Within r²SCAN ΔSCF on r²SCAN+rVV10 geometries, a surface Hf atom (bonded to 4 O, and to 2 F of the adsorbate; 0.8 Å below the adsorbate-free surface's top heavy atom) beside reacted WF6 (split into F5OW (with O from the slab, on Hf) and F (on Hf)) on clean (001) face of HfO₂ in the monoclinic phase (coverage 0.95 × 10¹⁴ cm⁻²) (remark: its lab check passed, but had no case like this; the surface is metastable, as it has a lower form; its calibration, in a metal, may not carry over; other products may be lower; less sure for a transition metal in a compound) is found to have a Hf 4f7/2 binding energy (referenced to the vacuum level of the adsorbate-free surface, calibrated to one measured line) of 22.38 eV.